DFT results

r²SCAN gives Co at the Σ11 (113)[1-10] symmetric tilt grain boundary in fcc Cu (substituting on the most compressed Cu site, one solute atom per 0.85 nm²) (remark: this method missed its lab check) a segregation energy relative to a substitutional site in bulk Cu (negative = favorable segregation) of 0.00 eV.